DFT results

| Compound | Space group | Case | Theory | Result |
|---|---|---|---|---|
| Y2PdH2 | I4/mmm | - | DFT (r2SCAN) | magnetic moment 0.0 μB/atom |
| Sc₂Zn₅ intermetallic | P4/mbm, tetragonal | - | r2SCAN+rVV10, from the Fermi surface | mean intraband plasma frequency 4.46 eV |
| cesium nickel tantalum selenide (CsNiTaSe₃) | Cmcm, orthorhombic | no spin | r2SCAN+rVV10 | volume per atom 24 Å³ per atom |
| Y2O2Se | P-3m1 | - | r2SCAN, of the electrons alone, at long wavelengths | refractive index 2.251; optical anisotropy Δn 0.000 |